Calculated properties

When a two-dimensional (2D) nanosheet of TiHf2S6 (biaxially strained in plane by +1.5%) is calculated with PW91, the computed lowest direct bandgap is 0.669 eV.
When tetragonal Pb5S2SeTe2 in I4mm, no. 107 is calculated with optB88-vdW, the computed lowest direct bandgap is 0.773 eV.
When tetragonal ZnGeO2 in P4/nmm, no. 129 is calculated with DFT-LDA, the computed lowest direct bandgap is 2.031 eV.
When tetragonal GeSi4C5 in I-4, no. 82 is calculated with DFT (PBE), the computed lowest direct bandgap is 2.066 eV.